First-principles data

Task: estimate the HSE06 result for the (101̄0) face of Y₃CoAlS₇ (yttrium cobalt aluminum sulfide) (P6₃) (top layer half a layer of Co, then S, S, S, Y, Y, S, AlS, Y, S, S, S, S, Y, AlS, S, Y, Y, S, S, S and 2 Co, from the bulk band edges).
Answer: E_vac − E_CBM 3.95 eV